Q: What does PBEsol+DMFT give for Pd2Co8Ni [C2/m]?
A: The maximum dynamically screened moment of a d shell in the paramagnetic state is 1.270 μ_B, the highest instantaneous on-site magnetic moment of the d electrons is 1.770 μ_B and the m*/m_band is 3.282.

Task: estimate the PBEsol+SOC result for YbCr2Si2 [I4/mmm] (remark: 4f moments left out).
Answer: DOS within ~0.2 eV of EF 0.903 states/eV per atom, maximum atom-resolved spin moment 0.212 μ_B and maximum absolute local orbital moment 0.006 μ_B

Q: What does HISS give for a (010) slab of KAs2 [C2/m] (10.9 Å thick film)?
A: The theoretical direct gap Eg,dir is 0.756 eV.

Q: What does EAM (force field) give for the (001) surface of Ti6Co5Cu [Immm] (18.8 Å film)?
A: The surface energy σ is 1.7 J m⁻².

Q: What does HSE06 hybrid DFT give for Zr2Ti4MoN7 [C2/m]?
A: The theoretical energy gap is 0.0 eV.

Q: What does RS-DDH give for Si incorporated on the Ge sublattice (SiGe) in Cs2GeClBr5 [I4mm] (sublattice concentration 1/4)?
A: The theoretical E_gap (HOMO-LUMO) is 3.073 eV.

Task: estimate the AM05 result for Al incorporated on the Ga sublattice (AlGa) in La3Ga4Cl [I4/mcm] (sublattice concentration 1/16).
Answer: DOS within ~0.4 eV of EF 0.419 states/eV per atom

Q: What does DFT (PBEsol) give for Br incorporated on the Se sublattice (BrSe) (next to 2 Ge and 1 Sn) in a sheet of ordered Sn0.5Ge0.5Se (sublattice concentration 1/16) (remark: doubtful)?
A: The work function Φ is 3.7 eV.

Task: estimate the HSE06 hybrid DFT result for BaMnAl3 [Pm-3m].
Answer: DOS within ~0.4 eV of EF 0.268 states/eV per atom

Q: What does HSE06 hybrid DFT give for a (11-20) slab of ordered Mg0.5Cd0.5Se0.75Te0.25 [R3m] (10.8 Å thick film)?
A: The E_vac − E_CBM is 3.6 eV.

Task: estimate the MACE-MPA-0+D3(BJ) (machine-learned potential) result for Sn2PtS6 [C2/m].
Answer: lowest optical-branch frequency at the BZ center (negative for an imaginary mode) 64.55 cm⁻¹

Task: estimate the HSE06 hybrid DFT result for a (11-20) slab of InBiTe2 [R3m] (13.1 Å thick film).
Answer: mean nearest-neighbor separation 3.006 Å, slab thickness between the outermost nuclei 11.43 Å and shortest interatomic distance d_min 2.889 Å